DFT results

Within r²SCAN, the (10-14) surface of Ba3SrMg2Te2O12 [R3m] (remark: may be polar) is found to have a γ_surf of 1.30 J m-2. Within r²SCAN, a (112) slab of intermetallic Ta2Ni9Cu [#123] is found to have a γ_surf of 2.54 J m-2. A (10-11) slab of Sc7P3 (scandium phosphide) [#186] was studied in r²SCAN, where its γ_surf equals 1.32 J m-2. Within r²SCAN, a (110) slab of orthorhombic Cu2ZnSiS4 is found to have a γ_surf of 0.34 J m-2. Within r²SCAN, a (11-21) slab of CTAS (Ca3Al3TaSi2O14) is found to have a γ_surf of 1.26 J m-2. Within r2SCAN+rVV10, a (100) slab of La4O4S3 [#38] is found to have a γ_surf of 1.02 J m-2. A (011) slab of mariinskite (BeCr2O4) was studied in r2SCAN+U (remark: may be polar), where its γ_surf equals 2.06 J m-2. Within r2SCAN+U, a (110) slab of Ca2Mn3O8 (calcium manganese oxide) [#12] is found to have a γ_surf of 1.20 J m-2. Within r²SCAN, a (100) slab of HgIn4Te3 (mercury indium telluride) [#12] is found to have a γ_surf of 0.18 J m-2. A (131) slab of intermetallic Nb5Ir [#65] was studied in r²SCAN, where its γ_surf equals 2.49 J m-2. The (101) surface of BaTeS3 [Pnma] was studied in r2SCAN+rVV10, where its γ_surf equals 0.39 J m-2. A (10-11) slab of Ba3ScTe5 (barium scandium telluride) [#193] was studied in r2SCAN+rVV10, where its γ_surf equals 0.60 J m-2.